First-principles data

compound & symmetry & method & result \\
\hline
TaNbCrMn & F-43m & r2SCAN & states at Fermi level with spin-orbit coupling 0.53 per eV per atom; cohesive energy with spin-orbit coupling 5.11 eV/atom \\
NaIrIn5 & P4/mmm & r2SCAN & plasma frequency 5.46 eV; rms Fermi velocity 8.95 ×10⁵ m/s; resistivity times mean free path 15.6 ×10⁻¹⁶ Ω m²; lowest plasma frequency 5.45 eV; highest plasma frequency 5.47 eV; resistivity times mean free path along best axis 15.5 ×10⁻¹⁶ Ω m² \\
YFeIrGe₂ & I-4m2 & r2SCAN & states at the Fermi level 0.57 per eV per atom \\
NaEr(PO₄)F & C2/m & r2SCAN & hole mass (at 19° from the normal to the ab plane) 3.6 m_e; hole mass (along b) 12 m_e; hole mass (at 19° from a) 15 m_e \\